Simulation summary

cyclo[CH2CH2CH2CH2CH]* → cyclo[CH2CH2CH2CHCH]* + H* on CsCl-type RuSi(110) with mixed Ru/Si termination was studied in harmonic transition-state theory on optB88-vdW//rev-vdW-DF2 (remark: the same calculation in rev-vdW-DF2 missed its lab check on barriers), where its log10 of the forward rate constant in s⁻¹ at 200 °C equals 5.7, its log10 of the forward rate constant in s⁻¹ at 300 °C equals 7.0, its log10 of the forward rate constant in s⁻¹ at 400 °C equals 8.0 and its log10 of the site-normalized backward rate constant in s⁻¹ at unit coverages, 300 °C equals 5.9. Within harmonic transition-state theory on rev-vdW-DF2, the reaction CHNC(CH3)NC* → CNC(CH3)NC* + H* on Ni(111) (remark: this method missed its lab check on barriers) is found to have a log10 of the forward rate constant in s⁻¹ at 200 °C of 13.0, a log10 of the forward rate constant in s⁻¹ at 300 °C of 13.1, a log10 of the forward rate constant in s⁻¹ at 400 °C of 13.1 and a log10 of the site-normalized backward rate constant in s⁻¹ at unit coverages, 300 °C of 5.4. Within harmonic transition-state theory on optB88-vdW//rev-vdW-DF2, the reaction Zn(C2H5)* + H* → Zn* + C2H6* on Ru(0001) precovered with 11.8 O per nm² (simulation cell of 1.02 nm² in the surface plane) (remark: the same calculation in rev-vdW-DF2 missed its lab check on clean surfaces' barriers; the barrier may be too low, as DFT didn't follow the whole path; DFT didn't follow the whole path) is found to have a log10 of the forward rate constant in s⁻¹ at 200 °C, per site at unit coverages of -2.5, a log10 of the forward rate constant in s⁻¹ at 300 °C, per site at unit coverages of 0.2, a log10 of the forward rate constant in s⁻¹ at 400 °C, per site at unit coverages of 2.0 and a log10 of the site-normalized backward rate constant in s⁻¹ at unit coverages, 300 °C of 0.4. the reaction Mo(N(CH3)2)* + O* → Mo(CH3NCH2)* + OH* on Mo(321) was studied in harmonic transition-state theory on rev-vdW-DF2 (remark: this method missed its lab check on barriers), where its log10 of the forward rate constant in s⁻¹ at 200 °C, per site at unit coverages equals 0.5, its log10 of the forward rate constant in s⁻¹ at 300 °C, per site at unit coverages equals 2.5, its log10 of the forward rate constant in s⁻¹ at 400 °C, per site at unit coverages equals 4.0 and its log10 of the site-normalized backward rate constant in s⁻¹ at unit coverages, 300 °C equals 2.8.